Computed values

| Compound | System | Method | Remark | Result |
|---|---|---|---|---|
| amorphous mixed oxide of indium, gallium and zinc in the atomic proportions 3:1:1 | metal atom (of those within 4 Å) whose 1s level changes most at interstitial H (charge +1) | r2SCAN ΔSCF | not checked against measurements; a learned potential made the glass | Ga 2p ΔBE spread (1σ over the 4 selected sites that are Ga) 0.14 eV |
| a-GaZnO (Ga:Zn = 1:5) | metal with a share of the trapped electrons at interstitial H (charge -1; with two electrons trapped on metals) | r2SCAN ΔSCF | not checked against measurements; a learned potential made the glass; some sites may ionize in a larger cell; most sites include a lasting rearrangement of the glass; most sites are probably less stable than at charge +1 | Ga 2p ΔBE spread (1σ over the 11 selected sites that are Ga) 0.27 eV |